{"formula": "TaNbP2", "sg": "Imm2", "case": "Imm2 order with 50% unlike pairs", "xc": "PET-OMat-S+D3(BJ) (machine-learned potential)", "energy per atom referenced to the Imm2-ordered phase with 33% unlike pairs [meV/atom]": 0.179}